{"compound": "monoclinic hafnium(IV) oxide", "space_group": "P2_1/c", "system": "substitutional yttrium on the hafnium site adjacent to substitutional carbon on the oxygen site", "method": "PBE0", "metastable (0/-) level relative to the valence band maximum [eV]": 3.81, "metastable (-/2-) level relative to the valence band maximum [eV]": 3.73}
{"compound": "ZB gallium monoarsenide", "system": "substitutional oxygen on the arsenic site adjacent to substitutional nitrogen on the arsenic site", "method": "r²SCAN", "remark": "the host may rearrange around N_As–O_As(-1)", "metastable (0/-) level relative to the valence band maximum [eV]": 0.65}
{"compound": "hafnium zirconate (HfZrO4)", "space_group": "Pc", "system": "interstitial hydrogen atom adjacent to substitutional fluorine on the oxygen site, chemically ordered alloy", "method": "HSE", "metastable (2+/+) level relative to the valence band maximum [eV]": 5.09, "metastable (2+/+) level's depth below the conduction band minimum [eV]": 0.49, "metastable (+/0) level relative to the valence band maximum [eV]": 2.52, "metastable (+/0) level's depth below the conduction band minimum [eV]": 3.06, "metastable (0/-) level relative to the valence band maximum [eV]": 5.22, "metastable (0/-) level's depth below the conduction band minimum [eV]": 0.36}
{"compound": "alpha-quartz SiO2", "space_group": "P3221", "system": "C on Si's site next to Hf on Si's site", "method": "HSE", "remark": "C_Si–Hf_Si(-2) can rearrange into a lower defect; C_Si–Hf_Si(-2) has rearranged away from the named sites; the host may rearrange around C_Si–Hf_Si(-2); C_Si–Hf_Si can rearrange into a lower defect", "metastable (-/2-) level relative to the valence band maximum [eV]": 6.61, "metastable (-/2-) level's depth below the conduction band minimum [eV]": 1.17}
{"compound": "β-gallium sesquioxide", "system": "native oxygen interstitial adjacent to substitutional fluorine on the oxygen site", "method": "HSE", "remark": "F_O–O_i(0) has rearranged away from the named sites; F_O–O_i(-1) has rearranged away from the named sites", "metastable (0/-) level relative to the valence band maximum [eV]": 1.44, "metastable (0/-) level's depth below the conduction band minimum [eV]": 2.74}
{"compound": "monoclinic zirconium(IV) oxide", "system": "substitutional silicon on the zirconium site adjacent to substitutional chlorine on the oxygen site", "method": "r²SCAN", "metastable (2+/+) level relative to the valence band maximum [eV]": -0.11, "metastable (+/0) level relative to the valence band maximum [eV]": 4.23, "metastable (0/-) level relative to the valence band maximum [eV]": 3.96}
{"compound": "wurtzite gallium mononitride", "system": "substitutional lithium on the gallium site adjacent to substitutional beryllium on the gallium site", "method": "r²SCAN", "metastable (-/2-) level relative to the valence band maximum [eV]": 0.55}
{"compound": "bixbyite In2O3", "space_group": "Ia-3", "system": "N on O's site next to interstitial H", "method": "HSE", "metastable (3+/2+) level relative to the valence band maximum [eV]": 1.10, "metastable (3+/2+) level's depth below the conduction band minimum [eV]": 1.50, "metastable (2+/+) level relative to the valence band maximum [eV]": 1.26, "metastable (2+/+) level's depth below the conduction band minimum [eV]": 1.35, "metastable (+/0) level relative to the valence band maximum [eV]": 0.90, "metastable (+/0) level's depth below the conduction band minimum [eV]": 1.70}
{"compound": "sapphire (aluminum(III) oxide)", "system": "substitutional zinc on the aluminum site adjacent to substitutional carbon on the aluminum site", "method": "HSE", "metastable (4-/5-) level relative to the valence band maximum [eV]": 7.15, "metastable (4-/5-) level's depth below the conduction band minimum [eV]": 0.95}
{"compound": "hexagonal La2O3", "space_group": "P-3m1", "system": "N on O's site next to N on O's site", "method": "HSE", "remark": "the host may rearrange around N_O–N_O(+8); N_O–N_O(+8) may not be converged; a level of N_O–N_O may be missing", "metastable (8+/7+) level relative to the valence band maximum [eV]": 1.24, "metastable (8+/7+) level's depth below the conduction band minimum [eV]": 4.07}
{"compound": "beta-trisilicon tetranitride", "space_group": "P6_3/m", "system": "interstitial oxygen atom", "method": "HSE", "remark": "the host may rearrange around O_i(-2)", "metastable (-/2-) level relative to the valence band maximum [eV]": 2.41, "metastable (-/2-) level's depth below the conduction band minimum [eV]": 3.36}
{"compound": "h-boron nitride", "space_group": "P6_3/mmc", "system": "nitrogen-on-boron antisite defect adjacent to substitutional aluminum on the boron site", "method": "r²SCAN", "remark": "some electrons of Al_B–N_B(-2) may be the host's own; the host may rearrange around Al_B–N_B(-2)", "metastable (-/2-) level relative to the valence band maximum [eV]": 3.76}
{"compound": "rutile tin(IV) oxide", "space_group": "P4_2/mnm", "system": "substitutional nitrogen on the oxygen site", "method": "r²SCAN", "remark": "N_O(+4) may not be converged; the host may rearrange around N_O(+4)", "metastable (4+/3+) level relative to the valence band maximum [eV]": -0.06}
{"compound": "wurtzite aluminium nitride", "space_group": "P6_3mc", "system": "native nitrogen interstitial adjacent to substitutional scandium on the aluminum site", "method": "r²SCAN", "metastable (2-/3-) level relative to the valence band maximum [eV]": 3.55}
{"compound": "zincblende cadmium(II) telluride", "system": "substitutional phosphorus on the tellurium site adjacent to substitutional arsenic on the tellurium site", "method": "HSE", "remark": "a lower state of As_Te–P_Te(+1) may be missing", "metastable (+/0) level relative to the valence band maximum [eV]": 0.60, "metastable (+/0) level's depth below the conduction band minimum [eV]": 0.91}
{"compound": "4H-carborundum", "system": "interstitial hydrogen atom", "method": "r²SCAN", "metastable (+/0) level relative to the valence band maximum [eV]": 1.88, "metastable (0/-) level relative to the valence band maximum [eV]": 0.81}